Simulation summary

Ta₄CuIrAl₄ intermetallic (Amm2, no. 38) by r2SCAN => density of states within about 0.2 eV of the Fermi energy 0.483 states/eV per atom
Zr₄RuCu intermetallic (Cmmm, no. 65) by MACE-MPA-0 (machine-learned potential) => G_Hill 48.40 GPa, Young's modulus (Voigt–Reuss–Hill average) 130.4 GPa, Poisson's ratio (Voigt–Reuss–Hill average) 0.347, polycrystalline longitudinal sound velocity 5.219 km/s, transverse acoustic velocity v_T in polycrystalline form 2.527 km/s, elastic Debye temperature θ_D 315.0 K
barium gallium aluminum silicide (Ba₄Ga₄Al₃Si) (I4̄2m, no. 121) by PBEsol+D3(BJ) (remark: doubtful) => density of states within about 0.4 eV of the Fermi energy 0.487 states/eV per atom
CaMgIn intermetallic (P4/nmm, no. 129), pressurized to 2 GPa by PBEsol => lowest q = 0 optical phonon frequency ν_opt (minus sign if imaginary) 73.68 1/cm
Ti₄C₂AsSe (P6̄m2, no. 187) by PET-MAD-S 1.6 (machine-learned potential) (remark: without LO-TO splitting) => ω_max(Γ) 557 1/cm
zinc indium oxide (Zn₃In₂O₆) (R3m, no. 160) by r2SCAN => calculated E_gap 1.08 eV; vs observed: Zn3In2O6 (lamellar, wurtzite-type ZnO slabs interspersed with InO3 lamella, R-3m): band gap 2.6 eV
CaMg₂PAs (P3m1, no. 156) by GLLB-SC => effective mass of electrons 0.42 m0
palladium iridium germanide (PdIrGe₂) (Pmc2₁, no. 26) by r2SCAN+rVV10 => density of states within about 0.2 eV of the Fermi energy 0.167 states/eV per atom
Pb3Si2C3 (Fmm2) by r2SCAN => mean atomic volume 19.7 Å3/atom
NbSeS (Pm, no. 6) by r2SCAN+D3(BJ) => mean atomic volume 21.0 Å3/atom
chromium aluminum germanide (Cr₆AlGe) (Pm3̄, no. 200) by HSE06 (remark: doubtful: the reference from which the result counts may be unsound) => E_form 0.72 eV/atom
AlBN₂ (Cm, no. 8), +1% biaxial strain parallel to (010) by HSE06 => calculated minimum direct band gap 3.983 eV
hafnium platinum sulfide (HfPtS₄) (P3̄m1, no. 164) by r2SCAN+D3(BJ) => density ρ 6.778 g/cm^3, mean nearest-neighbor separation 2.459 Å, lattice constant a 3.576 Å, unit-cell edge length c 11.10 Å, Pt-site bond length averaged over the 6 nearest neighbours 2.393 Å
Al3GaSnAs2Se (Cm) by optB86b-vdW (remark: doubtful: it includes the strain energy of another functional's geometry) => ΔE_mix vs. I4̄2m Ga₄SnAs₂Se and I4̄2m Al₄SnAs₂Se -0.888 meV atom⁻¹
ordered Sc₀.₃₇₅In₀.₃₇₅Ga₀.₂₅N (P2/m, no. 10) by r2SCAN => E_form -0.77 eV/atom
Zn₃Se₂Te (Imm2, no. 44) by r2SCAN => mean atomic volume 24.6 Å3/atom
ZnHOF (Pmn2₁, no. 31) by r2SCAN => lowest q = 0 optical phonon frequency ν_opt (minus sign if imaginary) 100.4 1/cm, mean electronic dielectric constant ε_∞ 2.824, static refractive index n(0) averaged over directions 1.681
radium palladium bromide (RaPdBr₆) (R3̄m, no. 166) by HLE17 (remark: doubtful: the gap is so narrow that the bands may be inverted) => effective mass of electrons 0.40 m0
Co₂HfGa intermetallic (P4/mmm, no. 123), +1.5% biaxial strain parallel to (001) by PBEsol (remark: doubtful) => strain energy per atom 3.482 meV atom⁻¹
ordered Al₀.₅In₀.₅P₀.₂₅As₀.₇₅ (C2/m, no. 12), +2.4% biaxial strain parallel to (001) by PBEsol => lowest q = 0 optical phonon frequency ν_opt (minus sign if imaginary) 52.97 1/cm
TiPd6In (P4/mmm) by PBEsol => lowest q = 0 optical phonon frequency ν_opt (minus sign if imaginary) 100.2 1/cm, ρ_ph(300 K) in the ab plane 15.12 micro-ohm cm, phonon-limited electrical resistivity ρ_c at room temperature 24.70 micro-ohm cm, electron-phonon coupling strength λ 0.200, electronic MFP λ_e (T = 300 K) 16.58 nm
Sr₂CuGa₃ intermetallic (Pmm2, no. 25) by r2SCAN => density of states within about 0.2 eV of the Fermi energy 0.595 states/eV per atom, free-carrier plasma energy averaged over all directions 4.316 eV, directionally averaged resistivity–mean free path product 16.45 10⁻¹⁶ Ω m²
HfTiSi (P4/nmm) by MACE-MPA-0 (machine-learned potential) => c44 93.87 GPa, Poisson's ratio (Voigt–Reuss–Hill average) 0.299
SiC (P3m1, no. 156), uniaxial strain ε = +3% along [112̄0] by HSE06 => calculated E_gap 2.30 eV; vs observed: unstrained SiC (phase not stated): band gap 2.86 eV (298 K, one of two polymorphs)